Computed values

* polar orthorhombic (Pca21) Hf0.75Zr0.25O2 with Ga on 6.25% of the cation sites and compensating vacancies on 1.56% of the O sites, stress-free, one quasi-random Hf23Zr7Ga2O63 cell, single domain, axis 1 the long one and 3 along the polarization as counted from fluorite: r2SCAN+rVV10 (remark: not checked against measurements) C11 347 GPa, C22 394 GPa, C33 401 GPa, C23 133 GPa, C13 105 GPa, C12 135 GPa
* single gas-phase pair of neutral Mg and Cd atoms, lowest-energy electronic solution found, vs. two non-interacting atoms: scalar-relativistic ωB97M-V (remark: not checked against measurements) interaction potential at an internuclear distance of 0.5 Å 1109.3 eV, interaction potential at an internuclear distance of 0.6 Å 632.8 eV, interaction potential at an internuclear distance of 0.7 Å 386.9 eV, interaction potential at an internuclear distance of 0.8 Å 249.1 eV, interaction potential at an internuclear distance of 0.9 Å 161.9 eV, interaction potential at an internuclear distance of 1 Å 103.8 eV
* low-density a-InGaZnO4 (ρ = 5.53 g/cm³), O atom (bonded to 1 In and 2 Ga; 2.70 Å from the defect) at interstitial H (charge -1; as a hydroxyl; nearest metals Ga at 2.4 Å, In at 2.6 Å, In at 2.8 Å, Ga at 2.8 Å and In at 2.8 Å): r²SCAN (remark: not checked against measurements; a learned potential made the glass; the structure isn't a minimum in HSE06; metals trap two of the electrons, and in HSE06 such forms are almost never as stable as charge +1; includes a lasting rearrangement of the glass; without the cell's charged background, about 0.2 eV higher per unit of positive charge; with the core hole its sign may differ) initial-state oxygen 1s core-electron binding energy minus its mean value in the film without defects 0.24 eV, defect-induced initial-state shift in the O 1s binding energy of the same atom -0.46 eV
* a 6-atom Ru cluster on bare TiN(100), lowest form found, unreacted with the surface: PBEsol (remark: the same calculation in r2SCAN+rVV10 missed its lab check) per-atom dissociation energy of the supported cluster into isolated adatoms 1.31 eV, reaction energy for cluster(N) → cluster(N−1) + isolated adatom, all adsorbed 1.40 eV, energy per metal atom referenced to the bulk phase of the metal 1.91 eV, cohesive energy per atom of the adsorbed cluster, including its bonding to the surface, vs. free atoms (positive = bound) 5.86 eV, fragmentation energy, N → 4 + 2 atoms, both fragments adsorbed 2.35 eV, fragmentation energy, N → 3 + 3 atoms, both fragments adsorbed 2.71 eV